1. fluorinated anatase TiO2(101), with 10.3 F per nm², reaction TiCl2* + F* + HCl(g) → TiCl3* + HF(g) at a top Ti atom (originally bonded to 4 O and 2 F), 1.16 nm² cell: HSE06-D3(BJ)//r2SCAN+rVV10 (remark: not checked against measurements; a state may be metastable) reaction energy of the ligand's uptake 1.54 eV
2. one Nb atom on free-standing monolayer h-BN with a single B vacancy whose 3 rim atoms are replaced by O: rev-vdW-DF2 on r2SCAN+rVV10 geometries (remark: the same calculation in r2SCAN+rVV10 missed its lab check) E_ads at the most favorable site, referenced to the isolated atom, positive for binding 1.84 eV, energy at the penetration transition state, referenced to the free atom -0.15 eV, energy at the global minimum site vs. adatom on the pristine sheet -0.81 eV, ΔETS for passing through the sheet (ref. adatom on pristine sheet) 0.89 eV